| compound | symmetry | theory | first-neighbor distance r(Mg–Sn) [angstrom] | shortest Mg–Mg distance [angstrom] | first-neighbor distance r(Ba–Sn) [angstrom] |
|---|---|---|---|---|---|
| Sn₂Mg₆Ba | No. 123 | r²SCAN | 2.91 | 3.17 | 3.69 |